formula  space group  case  theory  remark  substitution energy E<sub>sub</sub> [eV]
Cr<sub>2</sub>Nb<sub>2</sub>HfN<sub>5</sub>  R3m  substitutional Fe impurity at the Cr site (site 1 of 2), 1-in-8 replacement  GGA-PBEsol  doubtful  0.99
B2 RuV  Pm-3m  substitutional Na impurity at the vanadium site, 1-in-16 replacement  GGA-PBEsol  -  1.68
In4GaP2As3  P1  Ge substituting for P (next to 1 Ga and 3 In), 1 in 6  PBEsol+D3(BJ)  doubtful: it includes the strain energy of another functional's geometry  1.14
Ga<sub>3</sub>In<sub>3</sub>PSb<sub>5</sub>  Cm  substitutional Hg impurity at the In site (next to 1 P and 3 Sb), 1-in-9 replacement  PET-OMat-S (machine-learned potential)  -  0.65
ZnNi<sub>6</sub>Mn  P4/mmm  substitutional Cu impurity at the Zn site, 1-in-4 replacement  SevenNet-l3i5 (machine-learned potential)  -  0.69
MgSr<sub>2</sub>Ba  C2/m  substitutional Ag impurity at the Mg site, 1-in-8 replacement  SevenNet-l3i5 (machine-learned potential)  -  -0.40
η-carbide-type Ni<sub>2</sub>Ti<sub>4</sub>O  -  substitutional Fe impurity at the Ni site, 1-in-8 replacement  r2SCAN+rVV10  -  0.75
Ta<sub>5</sub>S<sub>8</sub>  -  substitutional Nb impurity at the Ta site (site 1 of 3) in a sheet, 1-in-10 replacement  vdW-DF2  doubtful: it includes the strain energy of another functional's geometry  -0.52
Co2VNbGe2  Pm  Ir on the Co site (site 1 of 8), 1 out of 16  GGA-PBEsol  -  0.37
wurtzite CdTe  -  substitutional Zn impurity at the Cd site, 1-in-18 replacement  PBEsol+D3(BJ)  doubtful: it includes the strain energy of another functional's geometry  0.09
CuIrCa<sub>2</sub>N  P4/mmm  substitutional Sn impurity at the Ir site, 1-in-6 replacement  optB88-vdW  doubtful: it includes the strain energy of another functional's geometry  2.14
Ag<sub>3</sub>ScAs<sub>2</sub>O<sub>8</sub>  C2/m  substitutional N impurity at the O site (site 1 of 3), 1-in-16 replacement  LDA  doubtful: it includes the strain energy of another functional's geometry  4.23
Rh<sub>3</sub>Ti<sub>5</sub>  P4/mmm  substitutional Ta impurity at the Ti site (site 1 of 3), 1-in-20 replacement  GGA-PBEsol  -  1.04
Mn<sub>2</sub>K<sub>2</sub>RbF<sub>7</sub>  I4/mmm  substitutional Ga impurity at the Mn site, 1-in-4 replacement  GGA-PBEsol  not the ground state  0.75
Al<sub>4</sub>InBAs<sub>6</sub>  P3m1  substitutional Sn impurity at the In site, 1-in-4 replacement  MACE-MPA-0 (machine-learned potential)  -  0.31
AlCuNiZr  F-43m  substitutional Ga impurity at the Al site, 1-in-8 replacement  TM  doubtful: it includes the strain energy of another functional's geometry  0.02
Al<sub>2</sub>Pt<sub>2</sub>FeMnTi<sub>2</sub>  P-4m2  substitutional Ag impurity at the Fe site, 1-in-4 replacement  PET-OMat-S (machine-learned potential)  -  0.96
Ag<sub>2</sub>MgAsS<sub>4</sub>  I-4  substitutional Cd impurity at the Ag site (site 2 of 2), 1-in-8 replacement  AM05  doubtful: it includes the strain energy of another functional's geometry  -0.93
L12 Fe3Ga  Pm-3m  In substituting for Ga, 1 in 8  HSE  -  0.90
hcp Al  P6<sub>3</sub>/mmc  substitutional Cu atom, 1-in-36 replacement  r²SCAN  -  -0.04
A15 PtMo<sub>3</sub>  Pm-3n  substitutional vanadium impurity at the Mo site, 1-in-24 replacement  GGA-PBEsol  -  -0.43
zinc blende ZnS  -  substitutional Pt impurity at the Zn site, 1-in-16 replacement  r²SCAN  -  3.43
ZrHf<sub>6</sub>CN<sub>6</sub>  Cm  substitutional O impurity at the N site (site 2 of 6), 1-in-18 replacement  SevenNet-l3i5 (machine-learned potential)  -  -0.98
Ag2HgSnS3Se  Cm  Cl substituting for S (site 1 of 2), 1 in 12  r2SCAN+D3(BJ)-ATM  doubtful: it includes the strain energy of another functional's geometry  0.18
Na2ZrGe2O7  P-1  F substituting for O (site 4 of 7), 1 in 14  HSE  -  0.75
MoP  P3m1  substitutional Hf impurity at the Mo site, 1-in-18 replacement  PET-MAD-S 1.6 (machine-learned potential)  -  -0.86
AlTi<sub>2</sub>  I4/mmm  substitutional Pb impurity at the Al site, 1-in-9 replacement  PET-OMAD-S (machine-learned potential)  -  0.64
infinite-layer CuCaO<sub>2</sub>  -  substitutional Te impurity at the Ca site, 1-in-8 replacement  GGA-PBEsol  -  5.22
Pt8Au  I4/mmm  Ga substituting for Pt (next to 1 Au and 11 Pt), 1 in 24  r2SCAN+SOC  doubtful: it includes the strain energy of another functional's geometry  -1.56
AlTi<sub>4</sub>  C2/c  substitutional Tl impurity at the Al site, 1-in-6 replacement  PET-OMat-S (machine-learned potential)  -  1.03
Ga<sub>6</sub>PAs<sub>5</sub>  P31m  substitutional S impurity at the As site (site 2 of 2), 1-in-15 replacement  r²SCAN  doubtful  0.41
CrBaS<sub>2</sub>  P4/nmm  substitutional Fe impurity at the Cr site, 1-in-8 replacement  MACE-MPA-0 (machine-learned potential)  -  0.41